Simulation summary

When the formation of Cl⁻ and neutral MoO2Cl(py) by DEA to MoO2Cl2(py) in the gas phase (py: pyridine) is calculated with B2GP-PLYP-D3(BJ)//ωB97X-D3(BJ) (remark: not checked against measurements), the 0 K thermochemical limit for the reaction is 0.02 eV.
We ran CCSD(T)//ωB97X-D3(BJ) on the gas-phase ion-pair process e⁻ + HfCl(NH2)2 → HfCl(NH2)⁺ + NH2⁻ + e⁻ (remark: not checked against measurements) and found that its 0 K thermochemical limit for the reaction is 10.66 eV.
We ran PBE0-D3(BJ)//ωB97X-D3(BJ) on the gas-phase dissociative ionization e⁻ + AlMe3(NMe3) → AlMe2(NMe3)⁺ + CH3 + 2 e⁻ (remark: not checked against measurements) and found that its 0 K thermochemical limit for the reaction is 8.23 eV.
When the gas-phase ion-pair formation e⁻ + Mo(NtBu)Me → MoMe⁻ + NtBu⁺ (rearranged) + e⁻ is calculated with B2GP-PLYP-D3(BJ)//ωB97X-D3(BJ) (remark: not checked against measurements; spin-contaminated), the 0 K thermochemical limit for the reaction is 10.01 eV.
We ran PBE0-D3(BJ)//ωB97X-D3(BJ) on the polar dissociation of an isolated SiF2ClBr molecule to SiF2Cl⁺ and Br⁻ by electron impact (remark: not checked against measurements) and found that its 0 K thermochemical limit for the reaction is 9.47 eV.
We ran r²SCAN-D4//ωB97X-D3(BJ) on electron-impact cracking of NbO(NH2)2 gas to NbO(NH2)⁺ + NH2 + 2e⁻ (remark: not checked against measurements) and found that its 0 K thermochemical limit for the reaction is 11.25 eV.
We ran PBE0-D3(BJ)//ωB97X-D3(BJ) on the dissociation of an isolated WCl5(SH) molecule into WCl4(SH) and Cl⁻ upon capture of a free electron (remark: not checked against measurements) and found that its 0 K thermochemical limit for the reaction is -1.67 eV.
When the gas-phase ion-pair formation e⁻ + HfCp2(NH2) → HfCp2⁺ + NH2⁻ + e⁻ is calculated with B2GP-PLYP-D3(BJ)//ωB97X-D3(BJ) (remark: not checked against measurements), the 0 K thermochemical limit for the reaction is 9.26 eV.
When the gas-phase dissociative ionization e⁻ + InMe(AsH3) → In(AsH3) + CH3⁺ + 2 e⁻ is calculated with PBE0-D3(BJ)//ωB97X-D3(BJ) (remark: not checked against measurements), the 0 K thermochemical limit for the reaction is 12.17 eV.
When the gas-phase dissociative ionization e⁻ + MgH(vinyl) → MgH⁺ + C2H3 + 2 e⁻ is calculated with ωB97M-V//ωB97X-D3(BJ) (remark: not checked against measurements), the 0 K thermochemical limit for the reaction is 9.99 eV.
We ran CCSD(T)//ωB97X-D3(BJ) on the polar dissociation of an isolated SiFCl molecule to SiF⁺ and Cl⁻ by electron impact (remark: not checked against measurements) and found that its 0 K thermochemical limit for the reaction is 8.45 eV.
When Ag⁻ formation from gaseous Ag(O2CH) by electron attachment with loss of neutral O2CH is calculated with CCSD(T)//ωB97X-D3(BJ) (remark: not checked against measurements), the 0 K thermochemical limit for the reaction is 1.95 eV.
When the gas-phase dissociative electron attachment e⁻ + SnEtCl3 → SnCl3⁻ + C2H5 is calculated with r²SCAN-D4//ωB97X-D3(BJ) (remark: not checked against measurements), the 0 K thermochemical limit for the reaction is -1.52 eV.
We ran CCSD(T)//ωB97X-D3(BJ) on the gas-phase dissociative ionization e⁻ + Te(SiMe3)F → Te(SiMe3) + F⁺ + 2 e⁻ (remark: not checked against measurements) and found that its 0 K thermochemical limit for the reaction is 20.77 eV.
When the gas-phase dissociative electron attachment e⁻ + Rh(acac)(C2H4) → Rh(C2H4)⁻ + acac (acac: acetylacetonato) is calculated with r²SCAN-D4//ωB97X-D3(BJ) (remark: not checked against measurements), the 0 K thermochemical limit for the reaction is 2.97 eV.
We ran CCSD(T)//ωB97X-D3(BJ) on the process MoI(g) + e⁻ → Mo(g) + I⁺(g) + 2e⁻ (remark: not checked against measurements; includes a large, rough spin-orbit shift) and found that its 0 K thermochemical limit for the reaction is 12.78 eV.